DFT results

Task: estimate the GGA-PBEsol result for Zn2MgSe3 (space group Cmc21, no. 36).
Answer: static dielectric constant 9.0

Task: estimate the r²SCAN result for rocksalt barium monoxide (space group Fm-3m, no. 225) (under 2 GPa pressure).
Answer: static dielectric constant 48.3
As measured, BaO (Fm-3m) at ambient pressure has a static permittivity of 34 (298 K).